Crystal & Space group & Functional & Remark & Energy of mixing from LaCuO3 and LuCuO3 in the R-3c structure [meV/atom] \\
\hline
LaLuCu2O6 & R32 & LDA+U & doubtful: the cell and its end members may not have kept one structure & 18.68 \\